- Cd3Zn3SeTe5 (space group P3m1, #156), +1% uniaxial strain along [0001]: r2SCAN meta-GGA lowest optical phonon at the zone centre (negative if imaginary) 20.70 cm⁻¹